Computed values

Formula  Case  Functional  Remark  Core-electron binding energy shift ΔCEBE of O 1s from the O mean in the defect-free film [eV]
amorphous InGaZnO4  O atom (of a hydroxyl; neighbours Ga at 1.91 Å (which has 4 O), Ga at 2.12 Å (5 O); H at 0.967 Å; 0.97 Å from the defect) at interstitial H (charge -1; as a hydroxyl; nearest metals Ga at 2.6 Å, Ga at 2.7 Å, In at 2.9 Å, Ga at 3.0 Å and Ga at 3.4 Å)  LAK ΔSCF on r²SCAN geometries  a learned potential made the glass; metals trap two of the electrons, and in HSE06 such forms are almost never as stable as charge +1; includes a lasting rearrangement of the glass; without the cell's charged background, about 0.2 eV higher per unit of positive charge  1.47